Calculated properties

| Formula | System | Functional | Remark | Result |
|---|---|---|---|---|
| amorphous carbon-doped silicon oxide (SiCOH) with a methyl/Si molar ratio of two thirds (represented by Si27C18O45H54) | reaction Si-CH3 + HCl → Si-Cl + CH4 of one molecule with one Si-CH3 bond, at one 1.84 Å bond picked as typical, with the attacked Si bonded to 3 O and 1 C, and the leaving C to 3 H and 1 Si at angles of 111°, 111° and 111° to the bond, at the transition state | r2SCAN+rVV10 | the glass is a bond-switching model | Bader atomic charge Q of the attacked silicon centre 3.17 e; atoms-in-molecules (AIM) net charge of the leaving carbon -0.55 e; q_Bader(Cl of the molecule) -0.67 e; QTAIM charge of the transferred H atom 0.17 e |
| amorphous SiCN:H dielectric whose H atomic fraction is 39% (represented by Si36N22C28H54) | reaction Si-CH3 + H2O → Si-OH + CH4 of one molecule with one Si-CH3 bond, at one 1.87 Å bond picked for a low transition state, with the attacked Si bonded to 2 N and 2 C, and the leaving C to 3 H and 1 Si at angles of 109°, 110° and 114° to the bond, with the molecule beside it, before it reacts | r2SCAN+rVV10 | the glass is a bond-switching model | Bader atomic charge Q of the attacked silicon centre 2.90 e; atoms-in-molecules (AIM) net charge of the leaving carbon -0.74 e; q_Bader(O of the molecule) -1.27 e; QTAIM charge of the transferred H atom 0.63 e |